h-boron nitride, Ni at an interstitial site (Ni_{i}) by r2SCAN+rVV10 with HSE06 band edges (remark: a lower state may be missing; such peaks were too low in GaN) -> PL peak position for radiative electron capture by the +1 charge state 2.07 eV
GeSi3 [P-4m2, tetragonal], vanadium substitutional on Si, ordered alloy, Wyckoff position 2g with 2 Si and 2 Ge neighbors at an average distance of 2.38 Å by r2SCAN with HSE06 band edges (remark: such peaks were too low in GaN; this method missed its lab check on levels) -> PL peak position for radiative electron capture by the 0 charge state 0.66 eV
YAl3N4 [Cm, monoclinic], As substitutional on Al (As_{Al}), ordered alloy, Wyckoff position 2a, coordinated by 4 N at an average distance of 1.96 Å by r2SCAN with HSE06 band edges (remark: such peaks were too low in GaN) -> PL peak position for radiative electron capture by the +1 charge state 1.17 eV
rhombohedral lithium metaniobate [R3c, rhombohedral], Ta substitutional on Li (Ta_{Li}) by r2SCAN with HSE06 band edges + a polaron self-interaction correction (remark: a charge may not be stable; such peaks were too low in GaN) -> emission peak energy for radiative hole capture in charge state +3 3.27 eV
zinc telluride, Mo at an interstitial site (Mo_{i}) by r2SCAN+rVV10 with HSE06 band edges (remark: a lower state may be missing; such peaks were too low in GaN) -> emission peak energy for radiative hole capture in charge state 0 1.11 eV
tetragonal zirconium(IV) oxide, Bi substitutional on Zr (Bi_{Zr}) by r2SCAN with HSE06 band edges (remark: such peaks were too low in GaN; this method missed its lab check on levels) -> PL peak position for radiative electron capture by the +1 charge state 2.44 eV
carbon [Fd-3m, cubic], substitutional S impurity (S_{C}) by r2SCAN with HSE06 band edges (remark: an unsure finite-size correction; such peaks were too low in GaN) -> PL peak position for radiative electron capture by the +2 charge state 2.39 eV
monoclinic hafnium(IV) oxide [P2_1/c, monoclinic], Mg substitutional on Hf (Mg_{Hf}) by r2SCAN with HSE06 band edges + a polaron self-interaction correction (remark: a charge may not be stable; such peaks were too low in GaN) -> PL peak position for radiative electron capture by the -1 charge state 3.11 eV
zinc-blende aluminum monophosphide [F-43m, cubic], Sn substitutional on P (Sn_{P}) by r2SCAN with HSE06 band edges (remark: such peaks were too low in GaN; this method missed its lab check on levels) -> emission peak energy for radiative hole capture in charge state -1 1.06 eV
magnesium monoxide, Na substitutional on Mg (Na_{Mg}) by r2SCAN with HSE06 band edges + a polaron self-interaction correction (remark: such peaks were too low in GaN; this method missed its lab check on levels) -> PL peak position for radiative electron capture by the 0 charge state 4.26 eV
4H-carborundum [P6_3mc, hexagonal], Mo at an interstitial site (Mo_{i}) by r2SCAN with HSE06 band edges (remark: a lower state may be missing; such peaks were too low in GaN) -> emission peak energy for radiative hole capture in charge state 0 1.60 eV
alpha-aluminium trifluoride [R-3c, rhombohedral], Y substitutional on Al (Y_{Al}) by r2SCAN with HSE06 band edges + a polaron self-interaction correction (remark: such peaks were too low in GaN) -> PL peak position for radiative electron capture by the +1 charge state 6.12 eV
aluminium nitride, Ti substitutional on Al (Ti_{Al}) by r2SCAN with HSE06 band edges (remark: such peaks were too low in GaN; this method missed its lab check on levels) -> emission peak energy for radiative hole capture in charge state 0 3.08 eV
rhombohedral BaTiO3 [R3m], interstitial Ar by r2SCAN with HSE06 band edges (remark: the carriers may be the host's own; a lower state may be missing; the guest may have taken a host atom's site; such peaks were too low in GaN) -> PL peak position for radiative electron capture by the +3 charge state 2.21 eV
wurtzite beryllium monoxide, S substitutional on O (S_{O}) by r2SCAN with HSE06 band edges (remark: such peaks were too low in GaN) -> PL peak position for radiative electron capture by the +1 charge state 6.27 eV
rutile SnO2 [P42/mnm], interstitial Ru by r2SCAN with HSE06 band edges (remark: a lower state may be missing; an unsure finite-size correction; such peaks were too low in GaN) -> emission peak energy for radiative hole capture in charge state +2 0.91 eV